DFT results

CrGeO4 (I41/a, #88) | r²SCAN+U | theoretical Eg: 0.20 eV
Ba13O (R3, #146), without spin polarization | r²SCAN | theoretical Eg: 0.00 eV